Computed values

DFT (LDA) gives InRbI4O12 (space group C2, monoclinic) a calculated VBM–CBM gap of 3.01 eV. PET-OMAD-S (machine-learned potential) gives ZrAg2Rb2Se4 (space group C222, orthorhombic) a V/N of 28.9 Å³/atom. PET-OMat-S (machine-learned potential) gives Al2Co4VCr (space group R-3m, rhombohedral) a compression modulus of 193 GPa. DFT-PBEsol predicts that VSr3N3 (space group Cmcm, orthorhombic) has a calculated minimum vertical band gap of 1.022 eV.